Computed values

* GaN (wurtzite), Li content 8.33% and Si content 16.7% of cation sites, stress-free, one quasi-random Ga36Si8Li4N48 cell: HSE06 on r2SCAN+rVV10 geometries (remark: this method missed its lab check) calculated band gap E_g (counting any defect levels) 2.46 eV
* Hf₀.₅Zr₀.₅O₂:(Sc,H) in the polar Pca2₁ phase, 3.12% cation-site Sc and 1.56% anion-site H, stress-free, one quasi-random Zr16Hf15ScO63H cell, single domain, axis 1 the long one and 3 along the polarization as counted from fluorite: HSE06 hybrid DFT (remark: not checked against measurements) elastic constant C11 366 GPa, elastic constant C22 407 GPa, elastic constant C33 403 GPa, elastic constant C23 131 GPa, elastic constant C13 104 GPa, elastic constant C12 139 GPa
* GaAs (gallium arsenide), Be_{Ga}-Si_{Ga} pair, charge 0, Cs symmetry: PBEsol at r2SCAN's lattice ⟨d(Be–As)⟩ (defect Be, 4 neighbors, 64-site cell, 1 k-point) 2.290 Å, ⟨d(Si–As)⟩ (defect Si, 4 neighbors, 64-site cell, 1 k-point) 2.410 Å
* Ti₃SiC₂ (titanium silicon carbide) (space group P6₃/mmc), Pdᵢ: r2SCAN meta-GGA partial charge on palladium from Bader analysis -1.36 e, atomic magnetic moment of palladium 0 Bohr magnetons, relaxation volume ΔV_rel 13.7 Å³, shortest Pd-Si interatomic distance 2.30 Å, shortest Pd-Ti interatomic distance 2.51 Å
* amorphous Ga-Zn-O with Ga:Zn = 1:2, Zn atom (bonded to 4 O at 1.92 to 2.05 Å), defect-free, quenched sample 3: HSE06 on r2SCAN geometries (remark: such values missed their lab check; a learned potential made the glass) zinc-67 quadrupolar coupling C_Q 24.5 MHz
* amorphous In-Ga-Zn oxide (In:Ga:Zn = 2:3:1), O atom (bonded to 1 In, 1 Ga and 1 Zn; 3.76 Å from the defect) at interstitial H (charge -1; as a hydroxyl; nearest metals Ga at 2.5 Å, In at 2.6 Å, In at 2.7 Å, In at 3.0 Å and In at 3.2 Å): r2SCAN meta-GGA (remark: not checked against measurements; a learned potential made the glass; it may ionize in a larger cell; metals trap two of the electrons, and in HSE06 such forms are almost never as stable as charge +1; without the cell's charged background, about 0.2 eV higher per unit of positive charge; with the core hole its sign may differ) initial-state O 1s core-level shift (CLS) from the mean O binding energy in the defect-free film -0.27 eV, ΔE_B(O 1s, initial state) with respect to the same site in the defect-free cell -0.27 eV
* clean Ti(0001), N atom (in C4H10NSi; bonded to 2 C and Si) of reacted SiMe2(NMe2)2 (split into C4H10NSi (on Ti), 2 × H (on Ti) and C2H6N (on Ti)), coverage 0.84 per nm²: r2SCAN+rVV10 (remark: other products may be lower) bond length d(N-C) 1.45 Å, bond length d(N-Si) 1.73 Å, height h above the top non-H atom of the adsorbate-free slab 3.7 Å
* clean Ge(100)-p(2×2) buckled-dimer surface after addition of 3.1 HCl per nm², recoil ejection of GeCl from the surface, kick along the outward normal to the group GeCl as a whole, which has 3 Ge-Ge bonds to the surface and whose Ge lies 2.03 Å below the highest atom, 1.28 nm² cell at 0 K, one trajectory after a recoil of 6.964 eV: r2SCAN molecular dynamics sum of the sphere-projected local magnetic moments on the GeCl at 16.19 fs 0.00 Bohr magnetons, sum of the sphere-projected local magnetic moments on the GeCl at 31.59 fs 0.00 Bohr magnetons, sum of the sphere-projected local magnetic moments on the GeCl at 51.39 fs 0.00 Bohr magnetons, sum of the sphere-projected local magnetic moments on the GeCl at 73.39 fs 0.04 Bohr magnetons, sum of the sphere-projected local magnetic moments on the GeCl at 97.59 fs 0.02 Bohr magnetons, sum of the sphere-projected local magnetic moments on the GeCl at 128.39 fs 0.00 Bohr magnetons
* tetragonal SrTiO3 (space group I4/mcm), Ag on Ti's site, charge -2, spin 1/2, about Ci symmetry, nucleus: Ti with 6 O at 1.80 to 2.02 Å, 3.89 Å from the atom with the most spin, mean of 2 alike: PBEsol on HSE06 geometries (remark: hardly checked against measurements for such a metal; some of the distortion may be the host's own) isotropic hyperfine parameter a for ⁴⁷Ti -3.49 MHz, dipolar hyperfine constant T for ⁴⁷Ti (A∥ = a_iso + 2T) -1.09 MHz
* interstitial Ni in amorphous GeO₂, charge +1, Fermi level at mid-gap, mean over cells' lowest sites: PBEsol on r2SCAN geometries (remark: not checked against measurements; a learned potential made the glass) insertion energy relative to bulk Ni 1.04 eV, solution energy relative to an isolated Ni atom -4.42 eV
* Ru diffusion along the coincidence interface of Cu(111) with Si-terminated 3C-SiC(111), matched at 13:9 surface cells, rotated by 13.9°, SiC strained by -1.4% and -1.4%: DFT (PBEsol) (remark: the same calculation in r2SCAN missed its lab check; an idealized interface; may depend on the cell's width) segregation energy referenced to the solute's lowest-energy site in bulk Cu (negative values favor segregation) -0.99 eV
* amorphous Ga-Zn-O with Ga:Zn = 1:1, Ga atom (bonded to 4 O; 3.58 Å from the defect) at an O vacancy holding one H (charge +1; as H on metal; the missing O was bonded to 2 Ga and 1 Zn; nearest metals Zn at 1.9 Å, Ga at 2.0 Å, Ga at 3.1 Å, Zn at 3.3 Å and Zn at 3.5 Å): LAK on r2SCAN geometries (remark: such values missed their lab check; a learned potential made the glass) C_Q(⁷¹Ga) 18.9 MHz
* alpha-Al2O3 (space group R-3c), Zr on Al's site next to Zr on Al's site, charge +1, spin 1/2, about D3 symmetry, nucleus: O with 3 Al at 1.85 to 2.00 Å and 1 Zr at 2.02 Å, 2.02 Å from the atom with the most spin, mean of 6 alike: DD-PBE0 on HSE06 geometries (remark: the sign means little, as η is near 1) oxygen-17 quadrupole coupling constant (QCC) 2.48 MHz
* GaN (gallium nitride), Cd_{Ga}-Sn_{Ga} pair, in its lowest form at each charge: HSE06 hybrid DFT (remark: not checked against measurements) lowest eigenvalue of the elastic dipole tensor in charge state 0 (positive for lattice expansion) 17.4 eV, P_2 (q = 0), elastic dipole tensor eigenvalue with P_1 ≤ P_2 ≤ P_3 (positive for expansion) 18.5 eV, largest eigenvalue of the defect force-dipole tensor at charge 0 (positive when the defect expands the lattice) 18.8 eV
* saturated AlN(10-10) with one Al–NH₂ bond per topmost Al and one N–H bond per topmost N, band of the bend of NH bonded to three Al (4 modes per cell) at the reacting site before the step N-H* + HfCl4 → N-HfCl3* + HCl, 0.9 nm² cell: DFT (PBEsol) (remark: not checked against measurements) infrared band strength per cell for out-of-plane polarisation 0.7 km/mol
* gas-phase ligand exchange Rh(Me-amd)(CO)2 + SiH3N(CH3)2 → Rh(N(CH3)2)(CO)2 + SiH3N(C(CH3)(NCH3))(CH3), Me-amd: N,N'-dimethylacetamidinate: ωB97X-D3(BJ) d(Rh–N) of the new bond in the first product 1.91 Å, Rh-N Mayer BO (bond formed, product 1) 0.80, Hirshfeld atomic charge of rhodium in product 1 0.22 e, length of the newly formed Si–N bond in the second product 1.76 Å, Mayer bond order of the new Si-N bond in the second product 1.14, partial atomic charge of silicon in the second product (Hirshfeld method) 0.32 e